Computed values

1. Cd3ZnSTe3 (R3m), biaxially strained by +3% in the (11-20) plane: Stillinger-Weber (force field) elastic strain energy 14.56 meV/atom, average in-plane stress (tensile positive) 2.516 GPa
2. BaPtGaSn2 (Imm2): GGA-PBEsol lowest zone-center optical phonon frequency (negative if imaginary) 38.57 cm-1